Calculated properties

HSE predicts that a Bi atom occupying a Sb lattice site in tetragonal La₄SbSe₃ in I4/mmm (1 out of 5) has a DOS near EF (about ±0.4 eV) of 0.441 states/eV per atom.
r²SCAN+SOC predicts that the tetragonal Al₂Nb₃(1 0 0) surface in P4/mbm (17.4 Å thick film) has a workfunction of 4.19 eV.